* LaIrIn$_{4}$ intermetallic (Pmma), (001) surface plane, 7.4 Å film: vdW-DF-C09 work function Φ 3.18 eV
* iron bismuth fluoride (FeBi$_{2}$F$_{8}$) (C2/m), neutral interstitial Bi (Bi$_\text{i}$), 33-atom cell, from the pure elements: hybrid DFT (HSE06) (remark: doubtful: it includes the strain energy of another functional's geometry) E$_{form}$ 3.96 eV
* Zr$_{3}$C$_{2}$N, (10$\bar{1}$0)-oriented film, about 8 Å thick ({211} on the underlying cubic axes): DFT-LDA calculated electronic band gap 0.00 eV
* BiSbTe$_{3}$, 2D form: DFT (r2SCAN) electron effective mass 0.11 mₑ
* Li8Pb3 (C2/m): DFT (PBEsol) density of electronic states g(E) within roughly 0.4 eV on either side of the Fermi level 0.235 states/eV per atom
* Y$_{3}$PtIn$_{3}$Sn$_{2}$ intermetallic (P$\bar{6}$2m), (10$\bar{1}$0) surface plane, 13.0 Å film: optPBE-vdW work function Φ 3.67 eV
* strontium aluminum telluride (SrAl$_{2}$Te$_{4}$) (I422), (100) surface plane, 8.2 Å film: hybrid DFT (HSE06) calculated electronic band gap 2.87 eV
* Ta5Nb2C7 (R-3m), Cl substituting for C (site 3 of 4), 4.76% Cl: DFT (r2SCAN) lattice parameter a 3.191 Å, lattice parameter c 54.68 Å, average distance from the impurity site to the 6 nearest atoms 2.584 Å, volume change per atom 3.028 %
* Co2AlSi2 (P-3m1), Nb substituting for Co, 1 in 12: DFT (r2SCAN) lattice parameter a 3.938 Å, lattice parameter c 4.606 Å, average distance from the impurity site to the 11 nearest atoms 2.732 Å, volume change per atom 3.322 %
* Mn$_{2}$SSe$_{2}$ (R$\bar{3}$m), 2D form, 1 layer: rVV10 work function Φ 5.35 eV
* tin zirconium bromide (SnZrBr$_{6}$) (R$\bar{3}$), (11$\bar{2}$0) surface plane, 6.8 Å film: HISS (remark: doubtful: it includes the strain energy of another functional's geometry) surface energy γ 0.11 J m⁻²
* erbium nickel carbide (ErNiC$_{2}$) (Amm2), (010) surface plane, 4.5 Å film: MACE-MPA-0 (machine-learned potential) surface energy γ 2.12 J m⁻²
* CaMg$_{5}$Cu$_{2}$ intermetallic (Immm), (100) surface plane, 10.2 Å film: PET-MAD-S 1.6 (machine-learned potential) surface energy γ 0.86 J m⁻²
* magnesium cadmium sulfide (Mg$_{5}$CdS$_{6}$) (C2/m), (010) surface plane, 5.5 Å film: HSE12 calculated direct gap E$_{g}$,dir 1.534 eV
* Sr$_{5}$Pd$_{2}$Ag intermetallic (Fmmm), neutral Sr monovacancy (V$_\text{Sr}$) (3-fold site), 32-atom cell, from the pure elements: optB88-vdW (remark: doubtful: it includes the strain energy of another functional's geometry) E$_{form}$ 1.52 eV
* Ta$_{2}$V$_{3}$W intermetallic (R$\bar{3}$m), neutral Ta on the vanadium site (Ta$_\text{V}$), 24-atom cell: HISS+SOC density of electronic states g(E) within roughly 0.4 eV on either side of the Fermi level 0.361 states/eV per atom